{"compound": "YZn3Ru2", "space_group": "Cmmm", "system": "on the lattice of YZn3Co2", "method": "DFT-PBEsol", "density of states within about 0.2 eV of the Fermi energy [states/eV per atom]": 0.527}
{"compound": "Sc₂ZnZr", "space_group": "P4mm", "method": "DFT-PBEsol", "density of states within about 0.2 eV of the Fermi energy [states/eV per atom]": 1.320, "mean Fermi velocity ⟨v_F⟩ [10⁵ m/s]": 1.865, "polycrystalline shear modulus in the Voigt-Reuss-Hill approximation [GPa]": 31.68, "polycrystalline Young's modulus (Hill) [GPa]": 83.03, "elastic stiffness constant C11 [GPa]": 106.8, "elastic stiffness constant C12 [GPa]": 43.07}
{"compound": "Mo₄TaTiW₂", "space_group": "P4/mmm", "method": "AM05", "density of states within about 0.2 eV of the Fermi energy [states/eV per atom]": 0.555}
{"compound": "CuGa₂LaZn", "space_group": "I4̄m2", "method": "DFT (r2SCAN)", "density of states within about 0.2 eV of the Fermi energy [states/eV per atom]": 0.378}
{"compound": "Cu₂ZnZr", "space_group": "Fm3̄m", "method": "DFT-PBEsol", "density of states within about 0.2 eV of the Fermi energy [states/eV per atom]": 0.337, "mean Fermi velocity ⟨v_F⟩ [10⁵ m/s]": 5.584, "direction-averaged Drude plasma frequency [eV]": 4.325, "directionally averaged resistivity–mean free path product [10⁻¹⁶ Ω m²]": 15.26}
{"compound": "molybdenum dioxide", "space_group": "P4₂/mnm", "system": "fixed VO₂ cell", "method": "LDA+U", "density of states within about 0.2 eV of the Fermi energy [states/eV per atom]": 0.550}
{"compound": "AgInMgSi", "space_group": "Cm", "method": "PBEsol+D3", "density of states within about 0.2 eV of the Fermi energy [states/eV per atom]": 0.336, "mean Fermi velocity ⟨v_F⟩ [10⁵ m/s]": 5.909}
{"compound": "AlBaCaCu", "space_group": "R3m", "system": "fixed BaCaCuGa cell", "method": "DFT (r2SCAN)", "density of states within about 0.2 eV of the Fermi energy [states/eV per atom]": 0.828, "mean Fermi velocity ⟨v_F⟩ [10⁵ m/s]": 3.205, "direction-averaged Drude plasma frequency [eV]": 3.025, "in-plane Drude plasma frequency [eV]": 3.158, "Drude plasma energy ħω_p along the c axis [eV]": 2.740, "directionally averaged resistivity–mean free path product [10⁻¹⁶ Ω m²]": 24.28}
{"compound": "Ta₃WZr₂", "space_group": "R3̄m", "method": "rev-vdW-DF2", "density of states within about 0.2 eV of the Fermi energy [states/eV per atom]": 1.501}
{"compound": "AgAl₄Cu₃", "space_group": "Cmmm", "method": "DFT (LDA)", "density of states within about 0.2 eV of the Fermi energy [states/eV per atom]": 0.269}
{"compound": "AgGePSe", "space_group": "R3m", "method": "DFT (r2SCAN)", "density of states within about 0.2 eV of the Fermi energy [states/eV per atom]": 0.130}
{"compound": "S₄SbSc₄", "space_group": "I4/m", "system": "fixed Sc₄AsS₄ cell", "method": "SCAN", "density of states within about 0.2 eV of the Fermi energy [states/eV per atom]": 0.257}
{"compound": "SbTeY₂", "space_group": "R3m", "method": "rSCAN", "density of states within about 0.2 eV of the Fermi energy [states/eV per atom]": 0.604, "mean Fermi velocity ⟨v_F⟩ [10⁵ m/s]": 3.526}
{"compound": "NbTe₂Ti₂", "space_group": "I4/mmm", "method": "rVV10", "density of states within about 0.2 eV of the Fermi energy [states/eV per atom]": 0.618, "polycrystalline shear modulus in the Voigt-Reuss-Hill approximation [GPa]": 30.22, "polycrystalline Young's modulus (Hill) [GPa]": 76.49, "elastic stiffness constant C11 [GPa]": 157.6, "elastic stiffness constant C12 [GPa]": 71.15, "elastic stiffness constant C13 [GPa]": 13.79}
{"compound": "LaHf2Al4", "space_group": "I4/mmm", "method": "TPSS", "density of states within about 0.2 eV of the Fermi energy [states/eV per atom]": 0.933}
{"compound": "InGaPSb", "space_group": "Pmn21", "method": "r2SCAN+rVV10+SOC", "density of states within about 0.2 eV of the Fermi energy [states/eV per atom]": 0.017}
{"compound": "β-W-type InNb₃", "system": "pressure: 6 GPa", "method": "HSEsol+SOC", "density of states within about 0.2 eV of the Fermi energy [states/eV per atom]": 1.171}
{"compound": "CoO₃Sr₂", "space_group": "Immm", "method": "DFT-PBEsol", "density of states within about 0.2 eV of the Fermi energy [states/eV per atom]": 0.664, "spin polarization near the Fermi level [%]": -79.21, "polycrystalline shear modulus in the Voigt-Reuss-Hill approximation [GPa]": 62.15, "polycrystalline Young's modulus (Hill) [GPa]": 156.6, "largest on-site spin moment [μB]": 1.219, "ν_VRH": 0.260}
{"compound": "GaInTe₂", "space_group": "P4/mmm", "system": "pressure: 3 GPa", "method": "hybrid DFT (HSE06)", "density of states within about 0.2 eV of the Fermi energy [states/eV per atom]": 0.366}
{"compound": "Ag₃Al", "space_group": "Pmm2", "system": "fixed Ag₃In cell", "method": "DFT (r2SCAN)", "remark": "doubtful: the k-mesh, or the interpolation on it, may be too coarse", "density of states within about 0.2 eV of the Fermi energy [states/eV per atom]": 0.309}
{"compound": "Fe₂NiW", "space_group": "P4/mmm", "method": "optB88-vdW", "density of states within about 0.2 eV of the Fermi energy [states/eV per atom]": 0.748, "mean Fermi velocity ⟨v_F⟩ [10⁵ m/s]": 2.784, "spin polarization near the Fermi level [%]": -53.33, "largest on-site spin moment [μB]": 1.133}
{"compound": "AgCoIrNi", "space_group": "Pmm2", "system": "fixed CoNiAgCu cell", "method": "DFT-PBEsol", "density of states within about 0.2 eV of the Fermi energy [states/eV per atom]": 1.245, "mean Fermi velocity ⟨v_F⟩ [10⁵ m/s]": 2.513, "spin polarization near the Fermi level [%]": -39.89, "largest on-site spin moment [μB]": 1.598}
{"compound": "Rh₃Sn₂Sr", "space_group": "P6mm", "method": "SOGGA", "remark": "doubtful", "density of states within about 0.2 eV of the Fermi energy [states/eV per atom]": 0.457}
{"compound": "MgSiZn", "space_group": "F4̄3m", "system": "fixed MgZnGa cell", "method": "GAM", "density of states within about 0.2 eV of the Fermi energy [states/eV per atom]": 0.237, "mean Fermi velocity ⟨v_F⟩ [10⁵ m/s]": 7.796, "direction-averaged Drude plasma frequency [eV]": 4.222, "directionally averaged resistivity–mean free path product [10⁻¹⁶ Ω m²]": 22.17}
{"compound": "Mg3Pt3Ge", "space_group": "R-3m", "method": "AM05", "density of states within about 0.2 eV of the Fermi energy [states/eV per atom]": 0.397}
{"compound": "Ca3MgCu2", "space_group": "P4/mmm", "system": "-1% biaxial strain in the (100) plane", "method": "PBEsol+D3(BJ)", "density of states within about 0.2 eV of the Fermi energy [states/eV per atom]": 0.826}
{"compound": "B2 RuAl", "space_group": "Pm-3m", "method": "mBEEF", "density of states within about 0.2 eV of the Fermi energy [states/eV per atom]": 0.749, "mean Fermi velocity ⟨v_F⟩ [10⁵ m/s]": 5.834}
{"compound": "AuPtSr₂", "space_group": "P4/mmm", "method": "HISS", "density of states within about 0.2 eV of the Fermi energy [states/eV per atom]": 0.385, "mean Fermi velocity ⟨v_F⟩ [10⁵ m/s]": 7.164}
{"compound": "Rh3Sn", "space_group": "I4/mmm", "system": "-2% biaxial strain in the (100) plane", "method": "r2SCAN+SOC", "density of states within about 0.2 eV of the Fermi energy [states/eV per atom]": 1.266, "mean Fermi velocity ⟨v_F⟩ [10⁵ m/s]": 2.009}
{"compound": "BaGaLiPd", "space_group": "R3m", "system": "fixed BaPdCuGa cell", "method": "r2SCAN+SOC", "density of states within about 0.2 eV of the Fermi energy [states/eV per atom]": 0.718, "mean Fermi velocity ⟨v_F⟩ [10⁵ m/s]": 3.537}
{"compound": "Pt5InP", "space_group": "P4/mmm", "method": "DFT (r2SCAN)", "density of states within about 0.2 eV of the Fermi energy [states/eV per atom]": 0.176}
{"compound": "IrMo₃", "space_group": "Pm3̄n", "method": "DFT (r2SCAN)", "density of states within about 0.2 eV of the Fermi energy [states/eV per atom]": 1.038}